DFT results

formula & system & method & remark & result \\
\hline
Si substituted for Mo at the coincidence heterointerface between (110)-oriented tetragonal MoSi$_{2}$ and (0001)-oriented β-Si$_{3}$N$_{4}$ & substituting for Mo 1.1 Å from the interface plane, one antisite atom per 0.53 nm², matched at 3:1 surface cells, rotated by 29.9°, Si3N4 strained by 3.1% and 2.8% & DFT-r2SCAN & not checked against measurements; an idealized interface, with no sites tried inside the Si3N4; the two sides sheared, so it depends on the coverage & E$_{seg}$ relative to a substitutional site in bulk MoSi$_{2}$ (negative if bound) -4.35 eV \\
S_Si at the coincidence interface of tetragonal MoSi$_{2}$(110) with elemental Ti(0001) & one solute atom per 0.71 nm², matched at 4:9 surface cells, rotated by 0.1°, Ti strained by 2.8% and 2.5% & RPBE & not checked against measurements; an idealized interface, with no sites tried inside the Ti; a lower structure may exist; a lower, rearranged form isn't counted & min E$_{seg}$ vs. substitutional solute in bulk MoSi$_{2}$ (E$_{seg}$ < 0: segregation favored) -1.53 eV \\